Formula; Symmetry; Case; Functional; Remark; Result
Co5GeMn6; P3m1; -; r2SCAN; -; "max. atomic moment 3.25 μ_B; magnetisation μ0M 1.54 T; magnitude of the spin polarisation of the Fermi-level density of states 100 %; FM stabilisation energy against the most favourable competing order -73 meV per magnetic atom"
NaPt2Se3; P6_3mc; -; HSE06; -; theoretical minimum vertical gap between the valence and conduction bands 1.68 eV
AsOsP; P2/m; bands: hse06, direction: fastest, kelvin: 300, field: 100, length: 50, mass: 0.24; ensemble Monte Carlo (on r2SCAN's valleys corrected by HSE06, with an input set by hand); with an input chosen by hand; "electron vd,max 1.19 10⁷ cm/s; electric field to reach 90% of the maximum electron drift velocity 44 kV/cm; relative decrease in electron velocity between the peak-velocity field and twice that field 17 %; v_drift (electrons, F = 100 kV/cm) 1.09 10⁷ cm/s; ensemble-averaged electron energy at a field strength of 100 kV/cm 0.265 eV; transient electron drift velocity averaged over the initial 50 nm at 100 kV/cm 1.55 10⁷ cm/s"
AlF6LiMg; P321; -; r2SCAN+rVV10; -; "mass per unit volume 3.24 g/cm^3; energy relative to competing phases -15 meV/atom; energy of cohesion 5.14 eV per atom"